DFT results

With r2SCAN+SOC, we obtain for Mo1 Nb2 (I4/mmm, No. 139) a volume of 17 Å³/atom.
With rVV10, we obtain for Po1 Se2 (C2/m, No. 12) a volume of 30 Å³/atom.